tetragonal Nb2Si(100) surface in I4/mcm, tetragonal, slab thickness = 9.2 Å | HSE06 | electron work function: 3.44 eV
tetragonal Sc2O(110) surface in I4_1/amd, tetragonal, slab thickness = 10.8 Å | PBEsol | electron work function: 3.16 eV
IrPtSi in F-43m, (110) surface, 11.9 Å film | r²SCAN+D3(BJ)-ATM | electron work function: 5.13 eV
LaCuCoP2 in I-4m2, (100) surface, 5.9 Å film | PBEsol | electron work function: 3.92 eV
PdAuSn6Sb2, (100) film, roughly 12 angstroms thick, using the ordered phase's crystallographic axes | HSE06 | electron work function: 4.19 eV
rhombohedral IrCo2Al4(0001) surface in R-3m, rhombohedral, slab thickness = 12.9 Å | r²SCAN+rVV10 | electron work function: 4.63 eV
La2NiAgZn in P21/m, (010) surface, 4.5 Å film | r2SCAN | electron work function: 2.89 eV
tetragonal BaLa2O2(101) surface in I4/mmm, tetragonal, slab thickness = 8.1 Å | WC | electron work function: 0.81 eV
trigonal SrLaCu2As2(11-20) surface in P-3m1, trigonal, slab thickness = 4.2 Å | SG4 | electron work function: 2.86 eV
orthorhombic Sc3Cu(010) surface in Immm, orthorhombic, slab thickness = 4.8 Å | LDA | electron work function: 3.45 eV
cubic BaIr2(001) surface in P4_332, cubic, slab thickness = 10.0 Å | r²SCAN+SOC | electron work function: 3.33 eV
IrNiO4, (010) film, about 12 Å thick ({110} on the underlying tetragonal axes) | PBEsol | electron work function: 6.82 eV
hexagonal Mg4IrPtSi2(11-20) surface in P-6m2, hexagonal, slab thickness = 6.3 Å | PBEsol | electron work function: 4.14 eV
tetragonal Ru2CoNiAl4(100) surface in I4/mmm, tetragonal, slab thickness = 10.4 Å | rev-vdW-DF2 | electron work function: 5.01 eV
hexagonal Sc4SnBiN2(11-20) surface in P-6m2, hexagonal, slab thickness = 8.3 Å | LDA | electron work function: 3.72 eV
monoclinic ZrMo2Se4Te2 in Cm, monoclinic, sheet, 2-layer stack | r²SCAN+D3(BJ) (remark: doubtful) | electron work function: 5.09 eV